We ran BEEF-vdW on a 2D slab of Ge3Te4 (space group R-3m) (number of layers: 2) and found that its work function Φ is 5.10 eV.

When V7Ge(100) surface (space group I4/mmm) (6.3-Å-thick slab) is calculated with DFT-HSE06 (remark: doubtful: it includes the strain energy of another functional's geometry), the surface formation energy is 2.71 J/m².